Rb2NaRhBr6, (10-10) film, about 13 Å thick (on the ordered crystal's own axes) | PBEsol | lattice constant a 7.034 Å | lattice constant b 7.314 Å | mean distance to the nearest neighbour 2.714 Å | height between the outermost atoms 10.45 Å
tetragonal Ba2YO3F [P4/nmm, No. 129] | PBEsol | theoretical band gap 3.42 eV